DFT results

| Compound | Case | Functional | Remark | Result |
|---|---|---|---|---|
| Co grown pseudomorphically on Pd(111) | - | RPBE | the same calculation in r2SCAN+rVV10 missed its lab check on wetting; the slab's magnetism may be an artefact | ΔE per atom for adding monolayer 1 from unstrained bulk metal (< 0 for wetting) 0.56 eV; layer-resolved formation energy per atom, ML 2, relative to unstrained bulk metal 0.05 eV; layer-resolved formation energy per atom, ML 3, relative to unstrained bulk metal 0.29 eV; Δγ = (E_ML/sub − E_sub − N E_bulk)/A 1.30 J m-2; binding energy per atom of the first monolayer relative to free atoms (positive = bound) 3.79 eV; burial energy per atom of the first monolayer, below the substrate's top layer -0.57 eV |
| S at the fcc Cu Σ9 (114)[1-10] symmetric tilt GB | 1 solute atom per 1.08 nm² | GGA-PBEsol | only its sign in r2SCAN was checked against measurements | ΔW_sep per solute atom (Rice-Wang), as-cleaved solute site, negative for embrittlement -1.17 eV |
| the gas-phase reaction Ta2I10 → 2 TaI5 | - | r2SCAN+rVV10//PBE0-D3(BJ) | not checked against measurements | dissociation enthalpy ΔH_diss at 298 K 54.9 kJ mol⁻¹ |
| N_O in amorphous In-Ga-Zn-O (In:Ga:Zn = 4:2:3) | O site with Ga, Zn and In neighbors at 1.83, 2.03 and 2.18 Å in the pristine host, Fermi level at the CBM, relative to ½N2 and ½O2 | HISS | a learned potential made the glass; not checked against measurements, and a related check on crystals missed; a single hole may be bound too weakly; one site in one model | E_form, charge state 0 4.46 eV |
| a stack of monoclinic HfO2(010) between Mo(110) electrodes with 5.6 more O per nm² | interface 2 | HSE06 hybrid DFT | one small model of the interface; this method failed its lab check on electron barriers | Φ_B,p at the metal/oxide interface 4.08 eV |
| a-InGaZnO4 (low density, 4.75 g/cc) | O atom (bonded to 1 In and 2 Ga; 3.03 Å from the defect) at an O vacancy holding one H (charge -1; as H on metal; the missing O was bonded to 1 In and 2 Ga; nearest metals Ga at 1.6 Å, Ga at 1.8 Å, In at 2.3 Å, Zn at 3.2 Å and Zn at 3.2 Å) | LAK on r2SCAN geometries | such values missed their lab check; a learned potential made the glass; metals trap two of the electrons, and in HSE06 such forms are almost never as stable as charge +1 | electric quadrupole coupling constant C_Q of the O-17 nucleus 3.35 MHz |
| Ge vacancy (V_Ge) near the interface of a coherent Si0.75Ge0.25 film on Si(001) | distance from interface 1 into Si0.75Ge0.25 = 2.1 Å, 4 bonds to Si | HSE06 hybrid DFT | one site in one model; a nearby site is lower; a lower state of another sort isn't counted; this method missed its lab check | U_eff = E(q+1) + E(q−1) − 2E(q) at q = +1 0.04 eV; U_eff = E(q+1) + E(q−1) − 2E(q) at q = 0 0.65 eV; U_eff = E(q+1) + E(q−1) − 2E(q) at q = -1 0.02 eV |
| gaseous SeCl2 | name: selenium dichloride | r2SCAN-D4//ωB97X-D3(BJ) | this method's mean absolute error is over its lab check's limit | EA_ad 2.59 eV |